Calculated properties

compound & symmetry & theory & result \\
\hline
tetragonal Pd$_{6}$TiTe & P4/mmm, #123 & DFT-r2SCAN & unscreened Drude plasma energy 3.60 eV; smallest principal Drude plasma energy ħω_p 3.29 eV; opaque-surface solar absorptance α$_{sol}$ 40 %; luminous transmittance T$_{lum}$ for a 10 nm thin film 17 %; hyperbolic bandwidth 0.00 eV; average interband ε₂ between 800 and 2500 nm 34 \\
orthorhombic BiPd$_{3}$Sb$_{2}$ & Cmcm, #63 & DFT-r2SCAN & unscreened Drude plasma energy 5.80 eV; smallest principal Drude plasma energy ħω_p 5.62 eV; lowest plasmon frequency 14.51 eV; plasmonic quality factor −ε$_{1}$/ε$_{2}$ at 633 nm 1.2; opaque-surface solar absorptance α$_{sol}$ 26 %; luminous transmittance T$_{lum}$ for a 10 nm thin film 30 % \\
monoclinic Sc$_{3}$Lu$_{2}$S$_{6}$ & C2/m, #12 & DFT-r2SCAN & unscreened Drude plasma energy 4.32 eV; smallest principal Drude plasma energy ħω_p 3.95 eV; lowest plasmon frequency 19.37 eV; plasmonic quality factor −ε$_{1}$/ε$_{2}$ at 633 nm 0.13; opaque-surface solar absorptance α$_{sol}$ 53 %; luminous transmittance T$_{lum}$ for a 10 nm thin film 84 % \\
NaZn13-type Co$_{13}$La & - & DFT-r2SCAN & unscreened Drude plasma energy 3.32 eV; plasmonic quality factor −ε$_{1}$/ε$_{2}$ at 633 nm 0.19; opaque-surface solar absorptance α$_{sol}$ 35 %; luminous transmittance T$_{lum}$ for a 10 nm thin film 20 %; average interband ε₂ between 800 and 2500 nm 51 \\
Mg3IrIn3 & P63/mmc & DFT-r2SCAN & unscreened Drude plasma energy 4.77 eV; smallest principal Drude plasma energy ħω_p 4.27 eV; lowest plasmon frequency 12.34 eV; plasmonic quality factor −ε$_{1}$/ε$_{2}$ at 633 nm 0.39; opaque-surface solar absorptance α$_{sol}$ 33 %; luminous transmittance T$_{lum}$ for a 10 nm thin film 19 % \\
Zr2Pd2In & P42/mnm & DFT-r2SCAN & unscreened Drude plasma energy 3.03 eV; smallest principal Drude plasma energy ħω_p 2.39 eV; lowest plasmon frequency 13.05 eV; opaque-surface solar absorptance α$_{sol}$ 42 %; luminous transmittance T$_{lum}$ for a 10 nm thin film 19 %; hyperbolic bandwidth 0.00 eV \\
orthorhombic NiNb$_{2}$Si$_{2}$ & Immm, #71 & DFT-r2SCAN & unscreened Drude plasma energy 2.73 eV; smallest principal Drude plasma energy ħω_p 2.42 eV; lowest plasmon frequency 20.49 eV; opaque-surface solar absorptance α$_{sol}$ 45 %; luminous transmittance T$_{lum}$ for a 10 nm thin film 24 %; hyperbolic bandwidth 0.00 eV \\
orthorhombic Fe$_{5}$Mn & Cmmm, #65 & DFT-r2SCAN & unscreened Drude plasma energy 5.69 eV; smallest principal Drude plasma energy ħω_p 5.35 eV; lowest plasmon frequency 8.90 eV; opaque-surface solar absorptance α$_{sol}$ 40 %; luminous transmittance T$_{lum}$ for a 10 nm thin film 29 %; hyperbolic bandwidth 0.00 eV \\
tetragonal Cu$_{2}$Pd$_{3}$Rh & P4/mmm, #123 & DFT-r2SCAN & unscreened Drude plasma energy 5.93 eV; smallest principal Drude plasma energy ħω_p 5.36 eV; plasmonic quality factor −ε$_{1}$/ε$_{2}$ at 633 nm 0.69; opaque-surface solar absorptance α$_{sol}$ 28 %; luminous transmittance T$_{lum}$ for a 10 nm thin film 22 %; hyperbolic bandwidth 0.00 eV \\
TiV2W & F-43m & DFT-r2SCAN & unscreened Drude plasma energy 4.42 eV; lowest plasmon frequency 10.39 eV; opaque-surface solar absorptance α$_{sol}$ 38 %; luminous transmittance T$_{lum}$ for a 10 nm thin film 20 %; average interband ε₂ between 800 and 2500 nm 49 \\
orthorhombic Rh$_{2}$La$_{2}$Sb & Immm, #71 & DFT-r2SCAN & unscreened Drude plasma energy 3.29 eV; smallest principal Drude plasma energy ħω_p 2.19 eV; lowest plasmon frequency 12.09 eV; opaque-surface solar absorptance α$_{sol}$ 49 %; luminous transmittance T$_{lum}$ for a 10 nm thin film 23 %; hyperbolic bandwidth 0.15 eV \\
orthorhombic CuSrGe$_{2}$ & Cmcm, #63 & DFT-r2SCAN & unscreened Drude plasma energy 4.75 eV; smallest principal Drude plasma energy ħω_p 2.78 eV; lowest plasmon frequency 13.32 eV; opaque-surface solar absorptance α$_{sol}$ 44 %; luminous transmittance T$_{lum}$ for a 10 nm thin film 38 %; hyperbolic bandwidth 0.00 eV \\
VCrB & Pnma & DFT-r2SCAN & unscreened Drude plasma energy 3.39 eV; smallest principal Drude plasma energy ħω_p 2.93 eV; lowest plasmon frequency 23.70 eV; opaque-surface solar absorptance α$_{sol}$ 41 %; luminous transmittance T$_{lum}$ for a 10 nm thin film 17 %; hyperbolic bandwidth 0.00 eV \\
tetragonal Pt$_{6}$HfSb & P4/mmm, #123 & DFT-r2SCAN & unscreened Drude plasma energy 2.76 eV; smallest principal Drude plasma energy ħω_p 1.97 eV; lowest plasmon frequency 13.28 eV; opaque-surface solar absorptance α$_{sol}$ 45 %; luminous transmittance T$_{lum}$ for a 10 nm thin film 14 %; hyperbolic bandwidth 0.00 eV \\
tetragonal Al$_{8}$RhSc$_{2}$ & P4/mmm, #123 & DFT-r2SCAN & unscreened Drude plasma energy 4.65 eV; smallest principal Drude plasma energy ħω_p 3.39 eV; lowest plasmon frequency 16.16 eV; opaque-surface solar absorptance α$_{sol}$ 42 %; luminous transmittance T$_{lum}$ for a 10 nm thin film 18 %; hyperbolic bandwidth 0.00 eV \\
Hf2Ru3Sn & P4/mmm & DFT-r2SCAN & unscreened Drude plasma energy 2.14 eV; smallest principal Drude plasma energy ħω_p 0.66 eV; lowest plasmon frequency 16.01 eV; opaque-surface solar absorptance α$_{sol}$ 50 %; luminous transmittance T$_{lum}$ for a 10 nm thin film 23 %; hyperbolic bandwidth 0.00 eV \\
hexagonal SnNb$_{4}$C$_{2}$Sb & P$\bar{6}$m2, #187 & DFT-r2SCAN & unscreened Drude plasma energy 4.93 eV; smallest principal Drude plasma energy ħω_p 3.94 eV; lowest plasmon frequency 18.90 eV; plasmonic quality factor −ε$_{1}$/ε$_{2}$ at 633 nm 0.15; opaque-surface solar absorptance α$_{sol}$ 40 %; luminous transmittance T$_{lum}$ for a 10 nm thin film 26 % \\
TbRu4P12 & Im-3 & DFT-r2SCAN & unscreened Drude plasma energy 1.62 eV; lowest plasmon frequency 21.83 eV; threshold photon energy ħω_ib for interband absorption 0.32 eV; opaque-surface solar absorptance α$_{sol}$ 58 %; luminous transmittance T$_{lum}$ for a 10 nm thin film 27 %; average interband ε₂ between 800 and 2500 nm 7.5 \\
monoclinic Sn$_{4}$AgCu & C2/c, #15 & DFT-r2SCAN & unscreened Drude plasma energy 5.26 eV; smallest principal Drude plasma energy ħω_p 3.98 eV; lowest plasmon frequency 12.33 eV; plasmonic quality factor −ε$_{1}$/ε$_{2}$ at 633 nm 0.94; opaque-surface solar absorptance α$_{sol}$ 22 %; luminous transmittance T$_{lum}$ for a 10 nm thin film 14 % \\
tetragonal Bi$_{2}$ZnLa & P4/nmm, #129 & r²SCAN+rVV10 & unscreened Drude plasma energy 4.53 eV; smallest principal Drude plasma energy ħω_p 1.41 eV; lowest plasmon frequency 12.13 eV; opaque-surface solar absorptance α$_{sol}$ 41 %; luminous transmittance T$_{lum}$ for a 10 nm thin film 17 %; hyperbolic bandwidth 0.50 eV \\
tetragonal Zn$_{2}$Ru$_{2}$LaB & P4/mmm, #123 & DFT-r2SCAN & unscreened Drude plasma energy 3.26 eV; lowest plasmon frequency 14.24 eV; opaque-surface solar absorptance α$_{sol}$ 47 %; luminous transmittance T$_{lum}$ for a 10 nm thin film 27 %; hyperbolic bandwidth 0.00 eV; average interband ε₂ between 800 and 2500 nm 31 \\
rhombohedral Al$_{2}$Pd$_{7}$Ca$_{3}$ & R$\bar{3}$m, #166 & DFT-r2SCAN & unscreened Drude plasma energy 3.54 eV; smallest principal Drude plasma energy ħω_p 3.09 eV; lowest plasmon frequency 8.15 eV; plasmonic quality factor −ε$_{1}$/ε$_{2}$ at 633 nm 0.55; opaque-surface solar absorptance α$_{sol}$ 36 %; luminous transmittance T$_{lum}$ for a 10 nm thin film 32 % \\
MnCoZn & P3m1 & DFT-r2SCAN & unscreened Drude plasma energy 6.01 eV; smallest principal Drude plasma energy ħω_p 5.10 eV; lowest plasmon frequency 14.80 eV; plasmonic quality factor −ε$_{1}$/ε$_{2}$ at 633 nm 0.10; opaque-surface solar absorptance α$_{sol}$ 39 %; luminous transmittance T$_{lum}$ for a 10 nm thin film 28 % \\
orthorhombic GaY$_{2}$Se & Cmcm, #63 & DFT-r2SCAN & unscreened Drude plasma energy 3.09 eV; smallest principal Drude plasma energy ħω_p 2.38 eV; lowest plasmon frequency 15.59 eV; opaque-surface solar absorptance α$_{sol}$ 52 %; luminous transmittance T$_{lum}$ for a 10 nm thin film 42 %; hyperbolic bandwidth 0.00 eV \\
tetragonal RuCr$_{3}$ & P4/mmm, #123 & DFT-r2SCAN & unscreened Drude plasma energy 3.68 eV; smallest principal Drude plasma energy ħω_p 3.14 eV; lowest plasmon frequency 10.33 eV; opaque-surface solar absorptance α$_{sol}$ 41 %; luminous transmittance T$_{lum}$ for a 10 nm thin film 11 %; hyperbolic bandwidth 0.00 eV \\
orthorhombic Al$_{5}$Zr$_{2}$Si & Pbam, #55 & DFT-r2SCAN & unscreened Drude plasma energy 5.46 eV; smallest principal Drude plasma energy ħω_p 5.35 eV; lowest plasmon frequency 16.68 eV; plasmonic quality factor −ε$_{1}$/ε$_{2}$ at 633 nm 0.61; opaque-surface solar absorptance α$_{sol}$ 31 %; luminous transmittance T$_{lum}$ for a 10 nm thin film 31 % \\
SrNi2 & C2/m & DFT-r2SCAN & unscreened Drude plasma energy 2.67 eV; smallest principal Drude plasma energy ħω_p 1.61 eV; lowest plasmon frequency 8.35 eV; plasmonic quality factor −ε$_{1}$/ε$_{2}$ at 633 nm 0.13; opaque-surface solar absorptance α$_{sol}$ 44 %; luminous transmittance T$_{lum}$ for a 10 nm thin film 32 % \\
rhombohedral InZnPdBa & R3m, #160 & DFT-r2SCAN & unscreened Drude plasma energy 4.28 eV; smallest principal Drude plasma energy ħω_p 2.17 eV; lowest plasmon frequency 2.85 eV; transparency window width above the plasmon energy 0.00 eV; plasmonic quality factor −ε$_{1}$/ε$_{2}$ at 633 nm 0.88; opaque-surface solar absorptance α$_{sol}$ 39 % \\
hexagonal AgMgLa & P$\bar{6}$2m, #189 & DFT-r2SCAN & unscreened Drude plasma energy 3.14 eV; smallest principal Drude plasma energy ħω_p 2.67 eV; plasmonic quality factor −ε$_{1}$/ε$_{2}$ at 633 nm 0.65; opaque-surface solar absorptance α$_{sol}$ 35 %; luminous transmittance T$_{lum}$ for a 10 nm thin film 34 %; average interband ε₂ between 800 and 2500 nm 41 \\
orthorhombic ZnPdYCa & Amm2, #38 & DFT-r2SCAN & unscreened Drude plasma energy 3.77 eV; smallest principal Drude plasma energy ħω_p 3.60 eV; lowest plasmon frequency 11.48 eV; plasmonic quality factor −ε$_{1}$/ε$_{2}$ at 633 nm 0.93; opaque-surface solar absorptance α$_{sol}$ 33 %; luminous transmittance T$_{lum}$ for a 10 nm thin film 39 % \\
orthorhombic PdNi$_{5}$P$_{2}$ & Immm, #71 & DFT-r2SCAN & unscreened Drude plasma energy 3.18 eV; smallest principal Drude plasma energy ħω_p 2.78 eV; lowest plasmon frequency 19.31 eV; plasmonic quality factor −ε$_{1}$/ε$_{2}$ at 633 nm 0.01; opaque-surface solar absorptance α$_{sol}$ 44 %; luminous transmittance T$_{lum}$ for a 10 nm thin film 26 % \\
CoPdAs4 & P2/m & DFT-r2SCAN & unscreened Drude plasma energy 3.30 eV; smallest principal Drude plasma energy ħω_p 2.35 eV; lowest plasmon frequency 20.51 eV; opaque-surface solar absorptance α$_{sol}$ 47 %; luminous transmittance T$_{lum}$ for a 10 nm thin film 14 %; hyperbolic bandwidth 0.00 eV \\